compound	symmetry	functional	ratio of shear modulus times atomic spacing to surface energy by the RPA
Al2GaZr	I4/mmm, #139	derived from r2SCAN, and from the RPA on the lowest face (on RPBE's orbitals, with r2SCAN's relaxation)	13.7